Computed values

We ran HISS on Ru₅Ni [R32, #155] and found that its density of states within about 0.4 eV of the Fermi level is 0.657 states/eV per atom.
We ran hybrid DFT (HSE06) on a substitutional W impurity at the Ta site in TaNb₂Rh₃ [P4/mmm, #123] (on 1 of 4 sublattice sites) and found that its density of states within about 0.4 eV of the Fermi level is 0.633 states/eV per atom.
When a neutral O vacancy (site 1 of 4) in FePO4 [P-1] (36-atom cell, from the pure elements) is calculated with DFT (r2SCAN), the formation energy is 4.37 eV.
When MgSnO₂ [Ama2, #40] is calculated with SevenNet-l3i5 (machine-learned potential), the volume is 18.2 Å³/atom.
When a substitutional Co impurity at the Ir site in IrNi₆Cu [P4/mmm, #123] (on 1 of 4 sublattice sites) is calculated with DFT (r2SCAN), the density of states within about 0.4 eV of the Fermi level is 1.000 states/eV per atom, the spin polarisation near the Fermi level is -55.85 %, the net spin moment of the cell is 21.35 μB and the largest spin moment on one atom is 2.094 μB.
When Ti6TeSe [Pm-3] is calculated with RPA@r2SCAN, the formation energy is -0.34 eV/atom.
When a substitutional Sr impurity at the Mo site in MoIr₃ [P6₃/mmc, #194] (on 1 of 6 sublattice sites) is calculated with TPSS, the density of states within about 0.4 eV of the Fermi level is 0.554 states/eV per atom.
We ran r2SCAN+D3(BJ)+SOC on Ti₃Bi(100) [I4/mcm, #140] (film thickness 10.7 Å) (remark: doubtful: it includes the strain energy of another functional's geometry) and found that its surface energy is 1.51 J/m2.
When a neutral Mo vacancy in MoCr₂ [Fd3̄m, #227] (24-atom host supercell, Mo-rich regime) is calculated with DFT (r2SCAN), the formation energy is 3.35 eV.
When Ba₃Ca₄(001) [I4/mmm, #139] (film thickness 15.5 Å) is calculated with BEEF-vdW, the work function is 2.46 eV.
We ran DFT (r2SCAN) on a neutral Ag interstitial in Ba₂Ag₄BiAs₃ [P4̄m2, #115] (30 atoms/cell) and found that its density of states within about 0.4 eV of the Fermi level is 0.213 states/eV per atom.
We ran DFT (r2SCAN) on a substitutional Pb impurity at the Al site in ordered Sc₂CuGa₀.₅Al₀.₅ [R3̄m, #166] (on 1 of 4 sublattice sites) and found that its density of states within about 0.4 eV of the Fermi level is 0.618 states/eV per atom.
When a neutral Li vacancy in tetragonal antiperovskite Li₂HOCl (40 atoms/cell) is calculated with rVV10 (remark: doubtful: the result may have an error that comes from the set-up or the analysis), the largest spin moment on one atom is 0.097 μB.
When the (100) surface of Pb4SnSSe4 [I4/m] (9.5 Å film) is calculated with DFT (r2SCAN), the computed band gap is 1.19 eV.
When Fe₃Ni₄ [Immm, #71] is calculated with DFT-PBEsol, the bulk modulus is 213 GPa.
We ran optB88-vdW on a (101̄0)-oriented film of Ca₂RhZn₃ (ca. 9 Å thick, in the ordered crystal's own setting) and found that its work function is 2.80 eV.